Formula & Symmetry & Case & Method & Remark & Result \\
\hline
RuF3 adsorbed on CsCl-type RuSi(110) with Ru/Si termination & - & - & optB88-vdW//rev-vdW-DF2 & the same calculation in rev-vdW-DF2 missed its lab check on binding energies & harmonic free energy of adsorption at 10 Pa (200 °C) -2.40 eV; harmonic free energy of adsorption at 10 Pa (300 °C) -2.08 eV; harmonic free energy of adsorption at 10 Pa (400 °C) -1.77 eV \\
c-BP & - & As_B & r²SCAN & - & distance from the As atom to its nearest neighbour, P (charge +2) 2.21 Å; displacement of the As atom from the lattice site (charge +2) 0.04 Å; distance from the As atom to its nearest neighbour, P (charge +1) 2.22 Å; displacement of the As atom from the lattice site (charge +1) 0.01 Å; distance from the As atom to its nearest neighbour, P (charge 0) 2.24 Å; displacement of the As atom from the lattice site (charge 0) 0.05 Å \\
substrate-free HfO2 film 8 cation layers thick, cut parallel to the (100) plane of the tetragonal P42/nmc crystal & - & indexed in a 3.6 × 3.6 × 5.2 Å basis, double-sided HCl adsorption, 1 per side per 37 Å² cell & one-shot HSE06 on r2SCAN+rVV10 orbitals and geometries & not checked against measurements & surface energy (mean of both faces, relative to the crystal and free HCl at 0 K) 0.46 J/m²; energy relative to the bulk monoclinic (P21/c) phase and free HCl at 0 K 288.1 meV per cation; energy of the crystal that it was cut from relative to the bulk monoclinic (P21/c) phase 155.5 meV per cation \\
NbN & P-6m2 & Co_N, chemical-potential range limited by precipitation of the pure elements or by vacancies forming spontaneously, without other compounds as competing phases & optB86b-vdW on r2SCAN geometries & not checked against measurements & solution energy (Nb-rich, Co from bulk Co) 4.71 eV; solution energy (N-rich, Co from bulk Co) 7.38 eV \\
negative-ion formation pathway Sn(NH2) + e⁻ → NH2⁻ + Sn in the gas phase & - & - & r2SCAN-D4//ωB97X-D3(BJ) & not checked against measurements; an atom's spin-orbit lowering may be too small & thermochemical threshold energy at 0 K 2.44 eV \\
amorphous InGaZnO4 of low density (5.53 g/cm³) & - & Zn atom (neighbours O at 1.99, 2.01, 2.01 and 2.05 Å; nearest metal Ga at 2.87 Å; 1.87 Å from the defect) at an O vacancy (charge +1; the missing O was bonded to 1 In, 1 Ga and 1 Zn; nearest metals Ga at 1.7 Å, Zn at 1.9 Å, In at 2.3 Å, Ga at 2.8 Å and Ga at 3.3 Å) & HSE06 on r2SCAN geometries & not checked against measurements; a learned potential made the glass; the isotropic part lacks core polarization; this form is never the stable one in HSE06 & isotropic ⁶⁷Zn hyperfine coupling 50.7 MHz; principal ⁶⁷Zn hyperfine value (smallest in size) 42.0 MHz; principal ⁶⁷Zn hyperfine value (middle in size) 47.2 MHz; principal ⁶⁷Zn hyperfine value (largest in size) 62.8 MHz \\
excess chlorine atom in a-Ti35Si22N43 & - & mean of the model structures & r²SCAN & not checked against measurements; the chain of hops may not join up in DFT; a learned potential made the glass & zero-point correction to the activation energy of permeation (from Cl2 gas) 0.02 eV \\
V_O near the a-Al2O3/a-InGa3Zn2O8 interface & - & 5.1 Å into the amorphous Al2O3 from interface 2, total charge 0, reaction: the O vacancy + H2 → 2 H on its cations & HSE & one path at one site in one model; not checked against measurements & reverse barrier 1.82 eV \\
GaAs & F-43m & S on As's site at the As core of the perfect 60° dislocation, Burgers vector 1/2⟨110⟩, line along ⟨110⟩, glide plane (111), core structure: glide set, with a 5/7 ring and a single period, one defect per 16.0 Å of line & HSE06 on r2SCAN geometries & the same calculation in r2SCAN missed its lab check in Si; includes the potential of a charged line, which depends on the cell & binding energy to the dislocation (positive if they attract, Fermi level 0.17 eV above the valence band) 0.61 eV; binding energy to the dislocation (positive if they attract, Fermi level 1.08 eV above the valence band) 0.81 eV \\
breaking of the silicon–hydrogen bond of Si(OSiH3)3-H, a cluster mimicking the native oxide of silicon, by H3PO4 in water & - & 3 additional explicit water molecules, 1 M etchant, associative mechanism & LC-ωPBE-D3(BJ)/SMD//B3LYP-D4 & this method missed its lab check & Gibbs energy of the reactant complex relative to the separated reactants (25 °C) 35.1 kJ/mol; Gibbs energy of the intermediate relative to the separated reactants (adduct, 25 °C) 65.1 kJ/mol; Gibbs energy of the second transition state relative to the separated reactants (Si-H breaks and H transfer, 25 °C) 106.2 kJ/mol; Gibbs energy of the product complex relative to the separated reactants (25 °C) -68.3 kJ/mol \\
ionizing collision of an electron with a free RuO2I molecule producing RuOI + O⁺ + 2e & - & - & r2SCAN-D4//ωB97X-D3(BJ) & not checked against measurements; a ground state's spin is unsure & thermochemical threshold energy at 0 K 19.07 eV \\
180° domain wall on the (110) plane of Pca2_1 ZrO2 & - & with the tetragonal pattern kept and the polar layers in register & HSE06 on r2SCAN+rVV10 geometries & not checked against measurements & wall energy 254.5 mJ/m²; barrier for the whole wall to move one step (with oxygen crossing the cation plane) 666.7 mJ/m² \\
amorphous In2O3 & - & O atom (bonded to 4 In; 3.67 Å from the defect) at an O vacancy (charge 0; the missing O was bonded to 3 In; nearest metals In at 1.7 Å, In at 2.0 Å, In at 2.6 Å, In at 3.8 Å and In at 3.8 Å) & r²SCAN & such values missed their lab check; a learned potential made the glass; it may ionize in a larger cell & quadrupole coupling C_Q of ¹⁷O -2.85 MHz; field-gradient asymmetry η 0.79 \\
amorphous In-Ga-Zn oxide (In:Ga:Zn = 1:3:2) & - & Ga atom (bonded to 4 O at 1.82 to 1.90 Å), defect-free, quenched sample 5 & LAK on r2SCAN geometries & such values missed their lab check; a learned potential made the glass & quadrupole coupling C_Q of ⁷¹Ga 16.8 MHz \\
the gas-phase dissociative ionization e⁻ + InCl(NMe3) → In(NMe3)⁺ + Cl + 2 e⁻ & - & - & r2SCAN-D4//ωB97X-D3(BJ) & not checked against measurements & thermochemical threshold energy at 0 K 9.46 eV \\
F on O's site in amorphous In-Zn oxide (In:Zn = 2:1) & - & charge +1, as a fluoride ion, with F bonded to In at 2.08 Å, In at 2.25 Å & r²SCAN & a learned potential made the glass & highest harmonic wavenumber of the defect's atoms, with the host held 444 cm-1; Bader charge of that F -0.80 e \\